Computed values

## amorphous Al2O3 with 7.2 OH per nm², MoO2Cl2 adsorbed on a full inhibitor layer of 1,3-diisopropylimidazol-2-ylidene (bound by IiPr → IiPr*; 0.9 per nm²), 1.11 nm² cell
rev-vdW-DF2//r2SCAN+rVV10 results
remark: not checked against measurements; one patch of a glass that a learned potential made; the slab has a lower form
molecular adsorption energy, E(surface + molecule) − E(surface) − E(molecule): -1.57 eV

## zirconium diboride (space group No. 191), V_Zr–H complex
RPBE on rescaled r2SCAN geometries results
remark: not checked against measurements
log10 of the vacancy concentration per host atom required to trap 50% of the H at 100 °C: -17.3
log10 of the vacancy concentration per host atom required to trap 50% of the H at 400 °C: -10.0
log10 of the vacancy concentration per host atom required to trap 50% of the H at 800 °C: -6.7

## IGZO (space group No. 10), interstitial N, C1-symmetry configuration with q = +3, row-wise Ga–Zn order
RPBE at r2SCAN's lattice results
remark: further local modes may be missing
average N–O bond length over 2 bonds to the defect N: 1.279 Å

## dried amorphous SiO2 substrate with exposed, strained silicon sites and 1.4 × 10¹⁴ free OH groups per cm², surface O atom (bonded to Si, and to Si of the adsorbate; 0.9 Å below the adsorbate-free surface's top heavy atom) beside reacted SiH2(NEt2)2 (split into C4H12NSi (on O) and C4H10N (on Si)), θ = 0.69 nm⁻²
r2SCAN on r2SCAN+rVV10 geometries results
remark: one small patch, and a learned potential made the glass; the surface is metastable, as it has a lower form; other products may be lower
Bader effective charge of oxygen in the ground state: -1.63 e
q_Bader(O) with the core hole (hole charge included): -0.91 e

## (0001) surface of β-Si3N4 bearing 6.0 Si-H bonds and 6.0 NH groups per square nanometer, reaction Si-H* + aniline → Si-NHPh* + H2, 1.50 nm² of surface per supercell
optB88-vdW//r2SCAN+rVV10 results
remark: r2SCAN+rVV10 missed its lab check on barriers
energy barrier with respect to the adsorbed state: 2.39 eV
apparent activation energy relative to the separated reactants: 1.64 eV

## clean Mo(110) surface, As atom (bonded to 3 H, and to Mo of the surface) of intact adsorbed AsH3, θ = 0.89 nm⁻²
PBEsol ΔSCF on r2SCAN+rVV10 geometries results
remark: not checked against measurements; at best metastable, as a reacted form is lower
shift in As 3d5/2 core ionisation energy (binding energy plus adsorbate-free surface work function) relative to arsenic attached to 3 H in AsH3 gas: -1.77 eV

## an O vacancy with added Cl near the interface of amorphous HfO2 on amorphous In2O3, 2.4 Å into the amorphous In2O3 from interface 1
HISS results
remark: one site in one model; a metastable level in HSE06; includes a wider rearrangement of the stack; the same calculation in HSE06 missed its lab check
(+2/+1) charge transition level above the VBM of amorphous In2O3: 1.11 eV

## amorphous In-Ga-Zn-O (In:Ga:Zn = 1:3:2), O atom (neighbours Ga at 1.86 Å (which has 4 O), Ga at 1.88 Å (4 O), Ga at 1.89 Å (4 O)), quenched, defect-free, sample ID 4, 1 eV broadening applied, energy calibrant: measured ZnO peak
r2SCAN with half a core hole results
remark: not checked against measurements; a learned potential made the glass
absorption cross-section at the only O K-edge peak: 1.69 Mb

## substitutional Ta atom occupying the Nb site at the (11-20) wall between 180° domains in R3c LiNbO3, Y-type wall, q = 0, defect at (0, 0, 0) in the rhombohedral cell of the paraelectric parent, 82 Å² of wall per defect
r2SCAN on r2SCAN+rVV10 geometries results
remark: not checked against measurements
defect–domain-wall binding energy (positive = attractive): 0.042 eV
abs(ΔE) between the two domains: 0.000 eV

## gas-phase reaction GeEt4 + HF → GeEt3F + C2H6
transition-state theory on ωB97M(2)//PBE0-D3(BJ) results
remark: not checked against measurements; the barrier from the reactants' complex may be much higher
log10 of the effective first-order rate constant in s⁻¹ for 100 Pa of coreactant at 200 °C: -13.4
log10 of the effective first-order rate constant in s⁻¹ for 100 Pa of coreactant at 300 °C: -10.5
log10 of the effective first-order rate constant in s⁻¹ for 100 Pa of coreactant at 400 °C: -8.4

## P-substituted SiGe (F-43m, 0.926% P occupancy on the Ge site, 2.2×10²⁰ cm⁻³), ordered alloy phase, periodic dopants in the neutral charge state, undoped r2SCAN lattice vectors, spin-orbit effects omitted
r2SCAN results
remark: the same calculation in HSE06 missed its lab check
EF relative to the VB edge: 0.865 eV
electron optical effective mass: 0.322 mₑ
plasma energy Ep without background dielectric screening: 0.963 eV

## gaseous TaEtCl3, name: trichloro(ethyl)tantalum
r2SCAN-D4//ωB97X-D3(BJ) results
remark: not checked against measurements
ionization energy without geometry relaxation: 6.98 eV
first adiabatic ionization energy (cation relaxes to a rearranged structure): 6.54 eV
vertical electron affinity (VEA): 1.04 eV